Computed values

crystal & symmetry & functional & result \\
\hline
AgSmSe2 & P3m1, no. 156 & r2SCAN+rVV10 & minimum directional electron effective mass 0.66 m_0; electron effective mass in the heaviest direction 2.22 m_0; DOS effective mass of electrons m_de 2.46 m_0; interband spacing to the next-higher band at the electron band edge 1.96 eV; minimum CB to CB+1 separation ΔE_min around the CBM 0.68 eV; effective hole mass m_h* along the direction of smallest mass 0.68 m_0 \\
ScCuTe2 & P3m1, no. 156 & a calculation of effective masses (r2SCAN on HSE06's structure, without spin-orbit coupling) & minimum directional electron effective mass 0.66 m_0; electron effective mass in the heaviest direction 0.91 m_0; DOS effective mass of electrons m_de 2.08 m_0; interband spacing to the next-higher band at the electron band edge 1.17 eV; minimum CB to CB+1 separation ΔE_min around the CBM 1.02 eV; average hole effective mass 0.40 m_0 \\
InBr & Cmcm, no. 63 & a calculation of effective masses (r2SCAN on HSE06+D3's structure, without spin-orbit coupling) & minimum directional electron effective mass 0.15 m_0; electron effective mass in the heaviest direction 0.38 m_0; DOS effective mass of electrons m_de 0.39 m_0; interband spacing to the next-higher band at the electron band edge 1.43 eV; minimum CB to CB+1 separation ΔE_min around the CBM 1.25 eV; average hole effective mass 0.28 m_0 \\
In3LaO6 & R-3, no. 148 & r2SCAN & minimum directional electron effective mass 0.35 m_0; electron effective mass in the heaviest direction 0.41 m_0; DOS effective mass of electrons m_de 0.37 m_0; interband spacing to the next-higher band at the electron band edge 2.64 eV; minimum CB to CB+1 separation ΔE_min around the CBM 2.54 eV; absolute CBM offset between spin channels 0.00 eV \\